1. PbSn₅Se₅S in Cm: LDA (remark: doubtful: it includes the strain energy of another functional's geometry) mixing energy relative to PbSn₅Se₆ and PbSn₅S₆ in the C2/m structure 2.327 meV per atom